Calculated properties

* monoclinic ZrO2, Sr–Cl complex (Sr_Zr–Cl_O), charge +3, at a 3-fold site of O, C1 symmetry, atom: the defect's Cl, with 4 O, 3 Zr and 1 Sr as neighbours: PBEsol at r²SCAN's lattice highest single-atom vibrational wavenumber in a 72-site cell with one k-point and all other atoms frozen 464 cm^-1
* monoclinic HfO2 (P21/c), Ti–Lu complex (Ti_Hf–Lu_Hf), charge 0, spin 1/2, about C1 symmetry, nucleus: O with 1 Ti at 1.82 Å, 1 Hf at 2.19 Å and 1 Lu at 2.24 Å, 2.58 Å from the atom with the most spin: DD-PBE0 on HSE06 geometries (remark: the sign means little, as η is near 1) ¹⁷O nuclear quadrupole coupling e²Qq/h -2.06 MHz
* 4H-SiC (P63mc), vanadium replacing Si adjacent to Be replacing Si, 4H polytype, charge 0, spin 1/2, on the hexagonal site of Si and the quasi-cubic site of Si, about C1 symmetry, nucleus: Be with 3 C at 1.81 to 1.89 Å, part of the defect, 2.26 Å from the atom with the most spin: HSE06 hybrid DFT local p-channel spin population (PAW-sphere projection) 0.024 electrons
* shorted PbZr0.5Ti0.5O3 FeCAP (P4mm phase, (001) orientation) with SrO-terminated SrVO3(001) on both sides, t = 17 cation planes, (Zr,Ti)O2 at both ends, ordered alloy, cubic perovskite SrVO3 electrode adopting the film lattice, abrupt interfaces, monodomain: r²SCAN+rVV10 (remark: not checked against measurements; sensitive to spin; carriers spilled into the film in r2SCAN+rVV10, so barriers and fields reflect a pinned band edge, not the interface) out-of-plane electric field Ez inside the film (negative if antiparallel to P) -5.9 MV/cm
* cubic OsAl (Pm-3m), vacancy-mediated Li diffusion, substituting for Os, as a complex with a vacant Os site: RPBE on r²SCAN geometries (remark: not checked against measurements; an upper bound; activation energies built on it missed their lab check) migration barrier in all three dimensions 2.77 eV, energy of the highest solute–vacancy exchange transition state above the lowest-energy solute–vacancy pair 1.14 eV
* gaseous RuH(PF3)3, name: hydridotris(trifluorophosphine)ruthenium: G0W0@ωB97X-D3(BJ)//ωB97X-D3(BJ) (remark: not checked against measurements) EB of occupied level 1 (numbered from the HOMO, degenerate levels grouped) 8.1 eV, EB of occupied level 2 (numbered from the HOMO, degenerate levels grouped) 9.8 eV, EB of occupied level 3 (numbered from the HOMO, degenerate levels grouped) 10.0 eV, EB of occupied level 4 (numbered from the HOMO, degenerate levels grouped) 10.1 eV, EB of occupied level 5 (numbered from the HOMO, degenerate levels grouped) 10.5 eV, EB of occupied level 6 (numbered from the HOMO, degenerate levels grouped) 11.1 eV
* Si-substituted GaSb (F-43m, 1.56% Si occupancy on the Ga site, 2.7×10²⁰ cm⁻³), non-SOC calculation, ordered array of charge-neutral dopants, undoped r2SCAN+rVV10 cell parameters: TASK on r²SCAN geometries (remark: the same calculation in HSE06 missed its lab check; the sampled k-points may miss some valleys) absorption-edge upshift ΔE (undoped host + jellium, same electron concentration n) 0.459 eV, optical effective mass of the undoped host with the same number of electrons added in a jellium background 0.159 m_0, bare free-carrier plasmon energy of the impurity-free host with the same number of added electrons in jellium 1.54 eV
* NiCl2(10-14) with a single extra NiCl2 formula unit, added Ni atom (originally bonded to 4 Cl) carrying 2 I (the surface has 2 Cl fewer), periodic surface cell, 1.44 nm² in area: r²SCAN+rVV10 (remark: a lower magnetic state may exist) Bader charge of the Ni atom 0.83 e, total Bader charge on the ligands -0.61 e, displacement of the Ni atom toward the vacuum 0.37 Å, shortest nickel–surface bond length 2.20 Å, number of surface bonds retained by the Ni atom 2